Computed values

[RPBE//rev-vdW-DF2] elementary step CHOH* → CH* + OH* on RhAl(110) with mixed Al/Rh termination: activation barrier from the adsorbed reactant = 0.45 eV